Computed values

## Pb2Ge2Se3Te3 in No. 8
DFT-LDA results
ΔHf: -0.14 eV per atom

## KAg2AsO4 in No. 121
PBE+D3(BJ) results
remark: doubtful: it includes the strain energy of another functional's geometry
ΔHf: -0.98 eV per atom

## W2Se3Te in No. 164, ordered, space group P-3m1, 24% unlike pairs
DFT-LDA results
remark: doubtful: it includes the strain energy of another functional's geometry
ΔHf: -0.46 eV per atom

## Ca2Mg4AsBi3 in No. 8
PET-MAD-S 1.6+D3(BJ) (machine-learned potential) results
ΔHf: -0.80 eV per atom